First-principles data

r2SCAN+rVV10 run on MgScCl4 (P2/m) finished: volume per atom = 22.6 A^3/atom
r²SCAN run on ordered CaSn₀.₅Si₀.₅Te₃ (No. 2) finished: volume per atom = 34.2 A^3/atom
r²SCAN run on Al2MoO6 (P21/c) finished: volume per atom = 10.4 A^3/atom
r2SCAN+rVV10 run on LaIrCl (P-3m1) finished: volume per atom = 26.8 A^3/atom
r²SCAN run on C₂GaMo₃ (No. 187) finished: volume per atom = 12.1 A^3/atom
r²SCAN run on CoN₄Sc₂V (No. 2) finished: volume per atom = 11.0 A^3/atom
r2SCAN+rVV10 run on Ni3CuCd4Zn4 (Amm2) finished: volume per atom = 14.4 A^3/atom
r²SCAN run on Ga₂O₅Si (No. 11) finished: volume per atom = 10.5 A^3/atom